Relaxed structures from a DFT study of Ge on Se's site in MgZn3Se4 (P-43m)

They can include metastable forms and reference structures, such as a clean host or a free molecule. Learned potentials proposed many of the starting structures, and made any amorphous part.

A periodic cell (GeMg6Se23Zn18, charge +4), relaxed in HSE06 with forces of up to 0.13 eV/Å left:
48
Lattice="-5.7376 -5.7376 5.7376 -5.7376 5.7376 5.7376 -5.7376 0 -11.4751" pbc="T T T"
Zn -8.643 -0.101 -8.463
Se -7.214 1.415 -7.15
Se -10.022 -1.516 -7.09
Zn -8.16 -2.588 -6.014
Mg -5.657 0.029 -5.685
Mg -11.421 0.074 -5.667
Zn -8.616 2.894 -5.686
Ge -12.332 -4.746 -4.738
Se -12.862 4.301 -4.331
Se -7.1 -1.467 -4.214
Se -9.907 1.459 -4.245
Zn -2.964 -0.016 -3.049
Zn -14.337 0.007 -2.814
Zn -8.508 0.033 -2.845
Zn -11.257 2.863 -2.846
Zn -11.76 -2.552 -2.513
Se -7.12 -4.235 -1.474
Se -9.909 -1.475 -1.481
Se -4.144 -1.492 -1.473
Se -12.808 1.46 -1.535
Se -15.733 -1.397 -1.379
Se -7.096 1.472 -1.438
Se -9.925 4.287 -1.391
Zn -8.509 -2.848 0.008
Mg -5.673 -0.057 -0.025
Mg -11.332 0.046 0.001
Zn -8.483 2.841 0.049
Se -4.001 1.345 1.349
Se -9.953 -4.196 1.439
Se -12.827 -1.471 1.392
Se -7.107 -1.479 1.507
Se -9.876 1.462 1.469
Se -7.035 4.237 1.574
Zn -11.345 2.807 2.83
Zn -5.301 2.772 2.771
Zn -11.416 -2.865 2.878
Zn -5.636 -2.86 2.855
Zn -8.479 0.042 2.859
Zn -13.92 -0.33 3.166
Se -9.973 -1.375 4.221
Se -7.031 1.567 4.247
Se -7.139 -4.361 4.308
Mg -6.812 4.445 4.445
Zn -8.625 -2.718 5.635
Zn -8.677 2.694 5.742
Mg -11.437 0.021 5.756
Se -7.198 -1.431 7.184
Se -9.977 1.424 7.26

A periodic cell (GeMg6Se23Zn18, charge +3, net moment 1 μB), relaxed in HSE06 with forces of up to 0.10 eV/Å left:
48
Lattice="-5.7376 -5.7376 5.7376 -5.7376 5.7376 5.7376 -5.7376 0 -11.4751" pbc="T T T"
Se -6.997 -1.256 -10.036
Zn -8.596 0.021 -8.569
Se -9.997 -1.439 -7.16
Se -7.227 1.434 -7.129
Zn -8.192 -2.549 -6.043
Mg -11.432 0.067 -5.68
Mg -5.682 0.051 -5.676
Zn -8.614 2.883 -5.697
Ge -11.328 -4.904 -4.921
Se -7.116 -1.468 -4.213
Se -9.934 1.466 -4.24
Zn -2.961 0.044 -2.981
Zn -11.694 -2.924 -2.913
Zn -11.309 2.909 -2.892
Zn -14.317 0.007 -2.808
Zn -8.589 -0.02 -2.832
Se -10.014 -1.61 -1.605
Se -12.81 1.482 -1.525
Se -7.105 -4.233 -1.431
Se -4.167 -1.459 -1.441
Se -15.74 -1.434 -1.421
Se -7.169 1.463 -1.449
Se -9.945 4.303 -1.389
Mg -11.338 -0.036 -0.079
Zn -8.569 -2.819 -0.027
Mg -5.761 -0.053 -0.003
Zn -8.524 2.85 0.064
Se -12.848 -1.459 1.403
Se -4.176 1.359 1.363
Se -9.969 -4.177 1.474
Se -7.168 -1.496 1.527
Se -9.924 1.427 1.451
Se -7.094 4.291 1.591
Zn -11.355 2.808 2.831
Zn -5.43 2.762 2.778
Zn -5.701 -2.862 2.928
Zn -11.452 -2.848 2.913
Zn -8.548 0.016 2.896
Zn -13.917 -0.314 3.19
Se -9.974 -1.429 4.293
Se -7.107 1.578 4.291
Se -7.039 -4.317 4.486
Mg -6.816 4.501 4.498
Zn -8.612 -2.81 5.75
Mg -11.397 0.031 5.8
Zn -8.671 2.76 5.801
Se -7.225 -1.396 7.179
Se -9.973 1.485 7.307

A periodic cell (GeMg6Se23Zn18, charge +2), relaxed in HSE06 with forces of up to 0.14 eV/Å left:
48
Lattice="-5.7376 -5.7376 5.7376 -5.7376 5.7376 5.7376 -5.7376 0 -11.4751" pbc="T T T"
Se -6.678 -0.959 -9.698
Zn -8.601 0.158 -8.51
Se -7.226 1.496 -7.03
Zn -8.286 -2.515 -6.078
Mg -11.447 0.031 -5.68
Mg -5.739 -0.007 -5.613
Zn -8.598 2.917 -5.597
Se -7.253 -1.487 -4.203
Se -10 1.486 -4.218
Ge -10.694 -4.928 -3.66
Zn -11.702 -2.82 -2.912
Zn -2.866 0.117 -2.947
Zn -8.65 0.014 -2.792
Zn -5.712 2.866 -2.799
Zn -11.286 2.876 -2.722
Se -7.257 -4.292 -1.5
Se -10.083 -1.516 -1.531
Se -4.258 -1.411 -1.521
Se -12.901 1.474 -1.495
Se -15.665 -1.446 -1.44
Se -7.19 1.454 -1.43
Se -9.935 4.241 -1.233
Zn -8.639 -2.859 -0.061
Mg -11.434 -0.014 0.005
Mg -5.747 -0.026 0.011
Zn -8.505 2.811 0.141
Se -7.23 -1.473 1.435
Se -4.224 1.43 1.419
Se -10.018 -4.21 1.465
Se -12.854 -1.478 1.499
Se -9.986 1.432 1.506
Se -7.139 4.287 1.571
Zn -5.765 -2.837 2.81
Zn -5.566 2.864 2.815
Zn -14.323 -0.177 2.876
Zn -8.587 -0.039 2.871
Zn -11.491 2.8 2.854
Se -4.303 -1.411 4.22
Se -7.104 1.49 4.25
Se -7.181 -4.218 4.274
Se -10.006 -1.43 4.307
Mg -6.453 5.008 5.007
Zn -8.932 2.534 5.372
Zn -8.626 -2.84 5.73
Mg -11.54 -0.002 5.724
Se -7.28 -1.382 7.162
Se -10.039 1.484 7.191
Zn -8.621 0.059 8.582

A periodic cell (GeMg6Se23Zn18, charge +1, net moment 1 μB), relaxed in HSE06:
48
Lattice="-5.7376 -5.7376 5.7376 -5.7376 5.7376 5.7376 -5.7376 0 -11.4751" pbc="T T T"
Se -7.256 -1.464 -9.903
Se -10.044 -1.571 -7.078
Se -7.419 1.41 -7.078
Mg -5.629 0.089 -5.846
Zn -8.398 -2.825 -5.674
Zn -8.736 2.913 -5.647
Se -6.983 -1.394 -4.316
Se -10.051 1.428 -4.22
Ge -9.841 -3.752 -3.771
Zn -12.079 -3.154 -3.102
Zn -8.498 -0.025 -2.963
Zn -2.862 0.009 -2.897
Zn -11.459 2.871 -2.83
Se -9.872 -1.816 -1.85
Se -4.224 -1.466 -1.485
Se -7.182 1.455 -1.514
Se -9.927 4.326 -1.55
Se -12.887 1.427 -1.431
Se -15.837 -1.359 -1.339
Mg -11.357 -0.201 -0.216
Zn -8.481 -2.902 -0.046
Mg -5.71 0.006 -0.032
Mg -0.226 0.022 0.049
Zn -8.572 2.866 -0.044
Se -9.984 1.371 1.311
Se -9.946 -4.227 1.415
Se -12.893 -1.458 1.377
Se -7.184 -1.442 1.439
Se -4.316 1.473 1.513
Se -7.202 4.263 1.464
Zn -11.468 -2.882 2.812
Zn -8.596 0.015 2.833
Zn -11.331 2.838 2.788
Zn -5.768 -2.85 2.878
Zn -3.018 -0.064 2.95
Zn -14.106 0.015 2.909
Zn -5.767 2.897 2.925
Se -10.037 -1.454 4.202
Se -7.261 -4.215 4.287
Se -12.743 1.476 4.283
Se -7.212 1.456 4.293
Zn -8.732 -2.845 5.716
Zn -8.6 2.873 5.749
Mg -11.402 -0.048 5.788
Mg -5.778 -0.03 5.778
Se -7.413 -1.378 7.192
Se -10.03 1.512 7.231
Zn -8.704 0.079 8.693

A periodic cell (GeMg6Se23Zn18, net moment 2 μB), relaxed in HSE06:
48
Lattice="-5.7376 -5.7376 5.7376 -5.7376 5.7376 5.7376 -5.7376 0 -11.4751" pbc="T T T"
Se -7.225 -1.462 -9.985
Se -10.002 -1.52 -7.155
Se -7.288 1.448 -7.153
Zn -8.472 -2.944 -5.764
Mg -5.722 0.022 -5.769
Mg -11.483 -0.03 -5.722
Zn -8.651 2.877 -5.721
Se -7.163 -1.448 -4.284
Se -10.013 1.45 -4.274
Ge -9.966 -4.151 -4.194
Zn -11.61 -2.952 -2.892
Zn -5.71 -2.844 -2.88
Zn -8.61 -0.028 -2.873
Zn -2.862 -0.004 -2.878
Zn -5.717 2.837 -2.877
Zn -11.438 2.884 -2.9
Se -7.175 -4.241 -1.469
Se -10.029 -1.496 -1.505
Se -4.256 -1.455 -1.459
Se -12.865 1.443 -1.528
Se -7.206 1.46 -1.479
Se -9.98 4.309 -1.509
Zn -8.617 -2.843 -0.019
Mg -11.431 -0.006 -0.026
Mg -5.741 0.006 -0.002
Mg -0.084 -0.002 -0.01
Zn -8.597 2.88 -0.02
Se -9.987 -4.277 1.447
Se -12.885 -1.503 1.422
Se -7.207 -1.457 1.462
Se -9.998 1.48 1.453
Se -4.285 1.463 1.479
Se -7.197 4.271 1.462
Zn -14.198 -0.04 2.847
Zn -5.745 -2.852 2.875
Zn -8.605 0.009 2.865
Zn -2.911 -0.022 2.902
Zn -5.74 2.873 2.882
Se -7.23 -4.244 4.267
Se -10.023 -1.459 4.257
Se -7.198 1.461 4.282
Zn -8.638 -2.853 5.744
Mg -11.471 0.004 5.737
Zn -8.604 2.865 5.741
Se -7.265 -1.444 7.21
Se -10.029 1.485 7.204
Zn -8.636 0.021 8.611
Se -10.034 -1.434 10.032

A periodic cell (GeMg6Se23Zn18, charge -1, net moment 1 μB), relaxed in HSE06:
48
Lattice="-5.7376 -5.7376 5.7376 -5.7376 5.7376 5.7376 -5.7376 0 -11.4751" pbc="T T T"
Se -7.184 -1.451 -10.01
Zn -8.592 0.017 -8.61
Se -7.254 1.466 -7.155
Se -10.014 4.277 -7.182
Zn -8.717 -2.969 -5.783
Mg -11.458 -5.691 -5.732
Mg -11.472 -0.028 -5.722
Mg -5.752 -0.019 -5.744
Zn -8.62 2.86 -5.694
Se -7.224 -1.482 -4.289
Se -10.016 1.445 -4.255
Ge -9.934 -4.205 -4.152
Zn -11.529 -2.944 -2.923
Zn -5.788 -2.864 -2.855
Zn -8.616 -0.055 -2.857
Zn -2.869 -0.016 -2.869
Zn -5.728 2.819 -2.867
Zn -11.456 2.864 -2.86
Se -4.275 -1.473 -1.458
Se -7.207 1.432 -1.453
Se -12.92 1.468 -1.499
Se -7.205 -4.292 -1.44
Se -10.058 -1.461 -1.447
Se -10.001 4.207 -1.403
Zn -8.626 -2.865 -0.032
Mg -11.515 -0.004 0.022
Mg -5.737 -0.011 0.015
Zn -8.616 2.812 0.036
Se -9.998 -4.297 1.457
Se -12.913 -1.522 1.499
Se -7.234 -1.459 1.464
Se -10.037 1.448 1.506
Se -4.274 1.474 1.46
Se -7.197 4.248 1.481
Zn -14.416 -0.051 2.831
Zn -5.754 -2.841 2.866
Zn -8.624 -0.007 2.891
Zn -5.727 2.862 2.892
Se -4.282 -1.429 4.22
Se -7.215 -4.262 4.265
Se -10.028 -1.477 4.279
Se -7.203 1.458 4.291
Zn -8.606 -2.851 5.743
Mg -11.484 0.002 5.752
Zn -8.598 2.876 5.755
Se -7.259 -1.433 7.21
Se -10.029 1.482 7.211
Zn -8.62 0.02 8.619

A periodic cell (GeMg6Se23Zn18, charge -2), relaxed in HSE06:
48
Lattice="-5.7376 -5.7376 5.7376 -5.7376 5.7376 5.7376 -5.7376 0 -11.4751" pbc="T T T"
Zn -8.567 0.023 -8.618
Se -7.217 1.501 -7.205
Mg -5.729 0.02 -5.804
Mg -11.457 -0.029 -5.726
Zn -8.595 2.862 -5.726
Zn -8.69 -2.935 -5.631
Ge -10.063 -4.311 -4.33
Se -7.147 -1.402 -4.278
Se -9.999 1.456 -4.267
Zn -11.36 -2.929 -2.961
Zn -5.78 -2.842 -2.852
Zn -8.594 -0.022 -2.86
Zn -2.87 0.006 -2.904
Zn -5.721 2.847 -2.902
Zn -11.46 2.861 -2.865
Zn -14.341 0.02 -2.835
Se -4.249 -1.465 -1.468
Se -12.925 1.495 -1.478
Se -7.181 1.466 -1.456
Se -7.173 -4.269 -1.429
Se -10.016 -1.395 -1.412
Se -9.987 4.229 -1.438
Zn -8.591 -2.833 -0.04
Mg -11.53 0.02 0.024
Mg -5.724 -0.01 -0.01
Zn -8.632 2.833 0.011
Se -9.988 -4.271 1.42
Se -4.252 1.461 1.42
Se -12.923 -1.499 1.492
Se -7.196 -1.442 1.476
Se -10.036 1.465 1.503
Se -7.199 4.24 1.463
Zn -14.454 0.085 2.773
Zn -5.72 -2.835 2.903
Zn -8.617 0 2.878
Zn -5.711 2.83 2.853
Se -7.228 -4.271 4.228
Se -4.247 -1.412 4.236
Se -4.28 4.229 4.241
Se -10.014 -1.471 4.275
Se -7.197 1.45 4.277
Zn -8.559 -2.844 5.737
Mg -11.479 -0.004 5.749
Mg -5.738 5.727 5.722
Zn -8.617 2.84 5.759
Se -7.233 -1.419 7.215
Se -10.039 1.459 7.223
Se -7.221 4.234 7.186

A periodic cell (GeMg6Se23Zn18), relaxed in HSE06:
48
Lattice="-5.7376 -5.7376 5.7376 -5.7376 5.7376 5.7376 -5.7376 0 -11.4751" pbc="T T T"
Se -7.034 -1.305 -10.089
Se -7.183 1.43 -7.164
Zn -8.923 -3.192 -6.225
Mg -11.3 -5.529 -5.866
Mg -5.966 -0.235 -5.657
Mg -11.46 -0.035 -5.739
Zn -8.566 2.853 -5.718
Se -4.408 1.314 -4.275
Se -9.98 1.428 -4.289
Se -7.609 -1.856 -4.169
Ge -9.629 -3.944 -4.027
Zn -2.897 -0.038 -2.878
Zn -5.754 2.795 -2.853
Zn -11.382 2.932 -2.949
Zn -11.437 -2.856 -2.837
Zn -8.717 -0.08 -2.775
Zn -5.817 -2.92 -2.737
Se -12.839 1.455 -1.617
Se -15.681 -1.447 -1.465
Se -7.256 1.416 -1.455
Se -4.299 -1.458 -1.434
Se -10.029 4.287 -1.414
Se -10.12 -1.42 -1.293
Se -7.163 -4.307 -1.245
Mg -5.776 -0.004 0.033
Zn -8.635 2.849 0.019
Zn -8.729 -2.926 0.057
Mg -11.58 0.069 0.117
Se -7.309 -1.452 1.448
Se -4.278 1.488 1.446
Se -12.948 -1.508 1.543
Se -10.059 1.512 1.538
Se -7.201 4.234 1.499
Zn -5.792 -2.828 2.767
Zn -2.802 0.058 2.794
Zn -8.641 0.025 2.903
Zn -5.72 2.867 2.907
Zn -14.261 0.039 2.961
Se -4.307 -1.39 4.101
Se -7.209 -4.246 4.206
Se -10.033 -1.49 4.263
Se -7.191 1.47 4.301
Zn -8.61 -2.87 5.705
Zn -8.529 2.949 5.746
Mg -11.395 -0.048 5.844
Se -7.199 -1.506 7.173
Se -9.944 1.523 7.21
Zn -8.553 -0.027 8.538

A periodic cell (GeMg6Se23Zn18, charge +2, net moment 2 μB), relaxed in HSE06:
48
Lattice="-5.7376 -5.7376 5.7376 -5.7376 5.7376 5.7376 -5.7376 0 -11.4751" pbc="T T T"
Se -6.721 -0.989 -9.725
Zn -8.617 0.153 -8.549
Se -7.293 1.484 -6.993
Zn -8.339 -2.578 -6.098
Mg -11.441 -0.003 -5.706
Mg -5.779 -0.015 -5.61
Zn -8.655 2.947 -5.593
Se -7.302 -1.527 -4.229
Se -10.038 1.484 -4.234
Ge -10.676 -4.943 -3.776
Zn -2.888 0.01 -2.96
Zn -8.662 0.017 -2.836
Zn -5.744 2.879 -2.825
Zn -11.343 2.871 -2.749
Zn -11.689 -2.795 -2.649
Se -15.638 -1.513 -1.557
Se -10.048 -1.475 -1.456
Se -4.308 -1.441 -1.549
Se -12.918 1.438 -1.515
Se -7.207 1.441 -1.471
Se -7.231 -4.253 -1.436
Se -9.997 4.193 -1.214
Zn -8.653 -2.869 0.011
Mg -11.48 0.003 0.04
Mg -5.741 -0.012 -0.025
Zn -8.517 2.765 0.118
Se -7.223 -1.45 1.408
Se -4.249 1.443 1.409
Se -10.053 -4.24 1.478
Se -12.954 -1.418 1.534
Se -10.001 1.414 1.509
Se -7.162 4.265 1.494
Zn -5.756 -2.833 2.755
Zn -11.502 2.805 2.833
Zn -5.676 2.847 2.809
Zn -8.596 -0.061 2.874
Zn -14.273 -0.189 3.143
Se -7.266 -4.182 4.143
Se -4.303 -1.424 4.183
Se -7.119 1.423 4.229
Se -10.023 -1.444 4.296
Mg -5.882 5.608 5.25
Zn -8.856 2.595 5.355
Zn -8.629 -2.858 5.713
Mg -11.49 0.008 5.752
Se -7.168 -1.51 7.162
Se -9.963 1.497 7.173
Zn -8.556 -0.013 8.507

A periodic cell (GeMg6Se23Zn18, charge +4), relaxed in DD-RSH-CAM:
48
Lattice="-5.7376 -5.7376 5.7376 -5.7376 5.7376 5.7376 -5.7376 0 -11.4751" pbc="T T T"
Zn -8.54 0.001 -8.603
Se -9.967 -1.438 -7.187
Se -7.208 1.466 -7.154
Se -10.093 4.368 -7.068
Zn -8.217 -2.546 -5.983
Mg -11.393 0.04 -5.684
Mg -5.704 0.044 -5.684
Zn -8.593 2.868 -5.644
Ge -11.135 -5.427 -5.403
Se -12.771 4.35 -4.381
Se -12.916 -1.422 -4.268
Se -7.108 -1.447 -4.186
Se -9.941 1.454 -4.235
Zn -2.991 0.151 -3.03
Zn -11.339 2.862 -2.868
Zn -14.309 0.016 -2.812
Zn -8.516 0.064 -2.826
Zn -11.715 -2.549 -2.53
Se -9.909 -1.435 -1.454
Se -12.849 1.47 -1.479
Se -7.107 -4.235 -1.419
Se -4.134 -1.45 -1.434
Se -7.114 1.516 -1.428
Se -9.994 4.307 -1.406
Zn -8.505 -2.807 0.024
Mg -5.708 -0.013 -0.003
Mg -11.346 0.058 0.022
Zn -8.554 2.861 0.033
Se -10.025 -4.133 1.412
Se -12.88 -1.402 1.416
Se -4.136 1.393 1.395
Se -7.104 -1.461 1.528
Se -9.903 1.47 1.495
Se -7.131 4.3 1.556
Zn -5.533 2.721 2.726
Zn -5.687 -2.866 2.918
Zn -11.441 -2.788 2.905
Zn -8.528 0.018 2.884
Zn -11.352 2.83 2.867
Zn -13.998 -0.259 3.183
Se -9.901 -1.455 4.3
Se -7.109 1.551 4.316
Mg -7.136 4.3 4.295
Se -7.057 -4.42 4.387
Zn -8.536 -2.856 5.746
Mg -11.397 -0.023 5.739
Zn -8.695 2.716 5.903
Se -10.034 1.401 7.307

A periodic cell (GeMg6Se23Zn18, charge +3, net moment 1 μB), relaxed in DD-RSH-CAM with forces of up to 0.13 eV/Å left:
48
Lattice="-5.7376 -5.7376 5.7376 -5.7376 5.7376 5.7376 -5.7376 0 -11.4751" pbc="T T T"
Se -6.99 -1.25 -10.059
Zn -8.597 0.014 -8.569
Se -10.009 -1.44 -7.146
Se -7.219 1.425 -7.126
Zn -8.21 -2.57 -6.019
Mg -11.438 0.075 -5.686
Mg -5.683 0.051 -5.676
Zn -8.616 2.883 -5.7
Ge -11.313 -4.915 -4.932
Se -7.105 -1.461 -4.21
Se -9.941 1.459 -4.248
Zn -2.968 0.062 -2.987
Zn -11.683 -2.927 -2.916
Zn -11.313 2.909 -2.896
Zn -14.316 0.002 -2.802
Zn -8.587 -0.017 -2.831
Se -10.021 -1.602 -1.601
Se -12.807 1.475 -1.516
Se -7.092 -4.233 -1.42
Se -4.147 -1.455 -1.434
Se -15.756 -1.433 -1.417
Se -7.165 1.46 -1.439
Se -9.952 4.311 -1.386
Mg -11.338 -0.036 -0.08
Zn -8.566 -2.812 -0.031
Mg -5.759 -0.063 -0.011
Zn -8.522 2.857 0.073
Se -4.168 1.337 1.338
Se -12.848 -1.447 1.391
Se -9.929 1.418 1.444
Se -9.984 -4.168 1.456
Se -7.164 -1.487 1.524
Se -7.088 4.295 1.611
Zn -5.413 2.748 2.762
Zn -11.346 2.812 2.837
Zn -5.71 -2.864 2.934
Zn -11.458 -2.843 2.91
Zn -8.541 0.029 2.903
Zn -13.933 -0.291 3.173
Se -9.982 -1.417 4.296
Se -7.1 1.601 4.295
Se -7.034 -4.344 4.495
Mg -6.812 4.495 4.496
Zn -8.608 -2.811 5.742
Mg -11.403 0.024 5.808
Zn -8.679 2.752 5.822
Se -7.215 -1.391 7.17
Se -9.993 1.466 7.316

A periodic cell (GeMg6Se23Zn18, charge +2), relaxed in DD-RSH-CAM:
48
Lattice="-5.7376 -5.7376 5.7376 -5.7376 5.7376 5.7376 -5.7376 0 -11.4751" pbc="T T T"
Se -6.688 -0.986 -9.726
Zn -8.607 0.143 -8.514
Se -7.217 1.481 -7.035
Zn -8.306 -2.539 -6.048
Mg -11.448 0.036 -5.681
Mg -5.736 -0.007 -5.608
Zn -8.593 2.913 -5.596
Se -7.243 -1.477 -4.198
Se -10.006 1.479 -4.225
Ge -10.715 -4.938 -3.722
Zn -2.869 0.128 -2.95
Zn -11.702 -2.808 -2.92
Zn -8.647 0.019 -2.793
Zn -5.712 2.873 -2.802
Zn -11.289 2.867 -2.717
Se -7.247 -4.298 -1.493
Se -10.091 -1.505 -1.533
Se -4.247 -1.402 -1.509
Se -12.904 1.462 -1.476
Se -15.663 -1.451 -1.436
Se -7.184 1.457 -1.426
Se -9.941 4.245 -1.226
Zn -8.643 -2.857 -0.069
Mg -11.427 -0.009 0.009
Mg -5.751 -0.03 0.005
Zn -8.505 2.81 0.151
Se -7.231 -1.47 1.428
Se -4.223 1.415 1.404
Se -10.022 -4.209 1.459
Se -12.85 -1.464 1.492
Se -9.992 1.428 1.511
Se -7.133 4.295 1.573
Zn -5.769 -2.833 2.815
Zn -5.554 2.856 2.802
Zn -14.322 -0.168 2.876
Zn -8.578 -0.03 2.878
Zn -11.485 2.809 2.864
Se -4.311 -1.416 4.238
Se -7.173 -4.223 4.283
Se -10.011 -1.421 4.31
Se -7.091 1.505 4.257
Mg -6.451 5 4.99
Zn -8.924 2.54 5.395
Zn -8.623 -2.839 5.725
Mg -11.541 -0.003 5.729
Se -7.279 -1.371 7.153
Se -10.054 1.48 7.195
Zn -8.625 0.063 8.587

A periodic cell (GeMg6Se23Zn18, charge +1, net moment 1 μB), relaxed in DD-RSH-CAM with forces of up to 0.12 eV/Å left:
48
Lattice="-5.7376 -5.7376 5.7376 -5.7376 5.7376 5.7376 -5.7376 0 -11.4751" pbc="T T T"
Se -7.251 -1.454 -9.905
Se -10.052 -1.575 -7.064
Se -7.419 1.397 -7.061
Mg -5.624 0.089 -5.844
Zn -8.376 -2.823 -5.684
Zn -8.74 2.911 -5.642
Se -6.971 -1.385 -4.317
Se -10.06 1.418 -4.221
Ge -9.843 -3.748 -3.767
Zn -12.105 -3.139 -3.088
Zn -8.503 -0.031 -2.96
Zn -2.862 0.012 -2.897
Zn -11.458 2.873 -2.829
Se -9.898 -1.825 -1.859
Se -9.929 4.337 -1.55
Se -4.23 -1.46 -1.478
Se -7.181 1.445 -1.507
Se -12.872 1.411 -1.432
Se -15.844 -1.348 -1.326
Mg -11.35 -0.21 -0.225
Zn -8.486 -2.897 -0.053
Mg -5.71 0.007 -0.032
Zn -8.574 2.867 -0.045
Mg -0.226 0.025 0.053
Se -9.992 1.357 1.296
Se -9.949 -4.228 1.408
Se -12.878 -1.458 1.36
Se -7.181 -1.434 1.429
Se -4.318 1.467 1.508
Se -7.196 4.268 1.459
Zn -11.47 -2.886 2.813
Zn -8.596 0.019 2.832
Zn -11.327 2.834 2.786
Zn -5.77 -2.848 2.875
Zn -14.084 0.009 2.908
Zn -5.763 2.899 2.927
Zn -3.024 -0.066 2.956
Se -10.045 -1.446 4.204
Se -7.255 -4.219 4.296
Se -12.733 1.474 4.294
Se -7.204 1.45 4.298
Zn -8.735 -2.841 5.714
Zn -8.599 2.873 5.75
Mg -11.402 -0.048 5.788
Mg -5.777 -0.028 5.777
Se -7.414 -1.36 7.18
Se -10.037 1.508 7.224
Zn -8.707 0.084 8.695

A periodic cell (GeMg6Se23Zn18, net moment 2 μB), relaxed in DD-RSH-CAM:
48
Lattice="-5.7376 -5.7376 5.7376 -5.7376 5.7376 5.7376 -5.7376 0 -11.4751" pbc="T T T"
Se -10.008 -1.518 -7.145
Se -7.289 1.436 -7.14
Zn -8.456 -2.94 -5.772
Mg -5.72 0.022 -5.768
Mg -11.483 -0.029 -5.723
Zn -8.653 2.879 -5.719
Se -7.154 -1.439 -4.289
Se -10.019 1.442 -4.28
Ge -9.98 -4.156 -4.2
Zn -11.631 -2.939 -2.879
Zn -5.71 -2.845 -2.879
Zn -8.61 -0.027 -2.873
Zn -2.862 -0.004 -2.878
Zn -5.715 2.833 -2.875
Zn -11.435 2.887 -2.901
Se -7.165 -4.246 -1.458
Se -10.036 -1.494 -1.502
Se -4.262 -1.449 -1.452
Se -12.851 1.432 -1.53
Se -7.202 1.453 -1.472
Se -9.982 4.319 -1.505
Zn -8.617 -2.844 -0.019
Mg -11.429 -0.008 -0.027
Mg -5.741 0.006 -0.002
Mg -0.094 -0.008 -0.016
Zn -8.599 2.88 -0.021
Se -9.99 -4.283 1.441
Se -12.872 -1.503 1.414
Se -10.003 1.474 1.447
Se -7.202 -1.451 1.455
Se -1.485 -1.458 1.486
Se -4.291 1.456 1.473
Se -7.191 4.276 1.455
Zn -14.185 -0.042 2.849
Zn -5.745 -2.851 2.874
Zn -8.605 0.01 2.865
Zn -2.915 -0.022 2.903
Zn -5.74 2.873 2.881
Se -7.226 -4.247 4.271
Se -10.029 -1.452 4.262
Se -7.192 1.454 4.287
Zn -8.64 -2.853 5.743
Mg -11.47 0.003 5.739
Zn -8.604 2.864 5.739
Se -7.265 -1.431 7.198
Se -10.036 1.479 7.198
Zn -8.638 0.025 8.612
Se -10.042 -1.427 10.039

A periodic cell (GeMg6Se23Zn18, charge -1, net moment 1 μB), relaxed in DD-RSH-CAM:
48
Lattice="-5.7376 -5.7376 5.7376 -5.7376 5.7376 5.7376 -5.7376 0 -11.4751" pbc="T T T"
Se -7.178 -1.446 -10.02
Zn -8.588 0.022 -8.614
Se -10.021 4.282 -7.178
Se -7.254 1.46 -7.141
Zn -8.709 -2.961 -5.797
Mg -11.46 -5.692 -5.736
Mg -11.472 -0.027 -5.722
Mg -5.752 -0.02 -5.743
Zn -8.623 2.864 -5.691
Se -7.22 -1.478 -4.299
Se -10.022 1.438 -4.261
Ge -9.939 -4.208 -4.154
Zn -11.542 -2.933 -2.912
Zn -5.791 -2.864 -2.856
Zn -8.617 -0.056 -2.859
Zn -2.87 -0.016 -2.87
Zn -5.724 2.815 -2.864
Zn -11.453 2.869 -2.863
Se -4.283 -1.469 -1.452
Se -12.906 1.461 -1.498
Se -7.197 -4.299 -1.433
Se -10.066 -1.454 -1.44
Se -7.202 1.424 -1.449
Se -10.007 4.207 -1.389
Zn -8.628 -2.867 -0.034
Mg -11.514 -0.003 0.023
Mg -5.738 -0.012 0.014
Zn -8.612 2.808 0.04
Se -10.002 -4.304 1.451
Se -12.9 -1.521 1.493
Se -7.23 -1.454 1.456
Se -10.044 1.442 1.503
Se -4.28 1.467 1.452
Se -7.19 4.253 1.475
Zn -14.404 -0.06 2.843
Zn -5.756 -2.841 2.866
Zn -8.623 -0.006 2.892
Zn -5.727 2.86 2.892
Se -4.29 -1.416 4.219
Se -7.211 -4.269 4.268
Se -10.033 -1.471 4.286
Se -7.198 1.451 4.296
Zn -8.606 -2.852 5.742
Mg -11.484 0 5.753
Zn -8.599 2.874 5.755
Se -7.259 -1.42 7.202
Se -10.036 1.476 7.205
Zn -8.623 0.025 8.623

A periodic cell (GeMg6Se23Zn18, charge -2), relaxed in DD-RSH-CAM:
48
Lattice="-5.7376 -5.7376 5.7376 -5.7376 5.7376 5.7376 -5.7376 0 -11.4751" pbc="T T T"
Zn -8.559 0.029 -8.622
Se -7.214 1.502 -7.193
Mg -5.726 0.023 -5.807
Mg -11.457 -0.03 -5.725
Zn -8.599 2.87 -5.722
Zn -8.682 -2.926 -5.638
Ge -10.068 -4.314 -4.335
Se -7.139 -1.393 -4.288
Se -10.005 1.45 -4.274
Zn -11.366 -2.92 -2.954
Zn -5.783 -2.844 -2.854
Zn -8.596 -0.022 -2.862
Zn -2.874 0.004 -2.908
Zn -5.717 2.844 -2.898
Zn -11.456 2.869 -2.869
Zn -14.344 0.026 -2.827
Se -4.258 -1.463 -1.464
Se -12.912 1.495 -1.475
Se -7.176 1.457 -1.452
Se -7.164 -4.279 -1.42
Se -10.026 -1.386 -1.403
Se -9.988 4.233 -1.428
Zn -8.592 -2.835 -0.042
Mg -11.533 0.023 0.027
Mg -5.724 -0.012 -0.01
Zn -8.63 2.829 0.014
Se -9.993 -4.276 1.413
Se -4.256 1.454 1.412
Se -12.913 -1.495 1.491
Se -7.19 -1.44 1.47
Se -10.042 1.458 1.5
Se -7.193 4.243 1.457
Zn -14.445 0.084 2.782
Zn -5.713 2.825 2.85
Zn -5.719 -2.837 2.907
Zn -8.617 0 2.878
Se -7.228 -4.28 4.227
Se -4.249 -1.399 4.237
Se -4.289 4.23 4.241
Se -10.017 -1.468 4.283
Se -7.192 1.442 4.282
Zn -8.554 -2.846 5.738
Mg -5.745 5.721 5.716
Mg -11.477 -0.008 5.751
Zn -8.622 2.834 5.756
Se -7.232 -1.406 7.213
Se -10.046 1.452 7.219
Se -7.222 4.234 7.176
